Computed values

ωB97M-V//PBE0-D3(BJ) gives the gas-phase reaction SbH2(NEt2) → SbH + HNEt2 (remark: not checked against measurements; the products need a change of spin) an enthalpy of activation, ΔH‡, at T = 298 K for one step of 166.1 kJ/mol, a one-step activation free energy at 298 K and 1 bar of 167 kJ/mol, a one-step activation free energy at 500 K and 1 bar of 167 kJ/mol and a one-step activation free energy at 700 K and 1 bar of 168 kJ/mol.
DFT-PBEsol predicts that an isolated Mo adatom at an Ti-alloyed close-packed step edge on Mo(110) (Ti in alternate edge sites) (remark: the same calculation in r2SCAN+rVV10 missed its lab check on metal adatoms; the added element's arrangement is assumed; one such structure, met by chance) has a free-atom-referenced adsorption energy once the atom has entered or restructured the surface of -6.781 eV.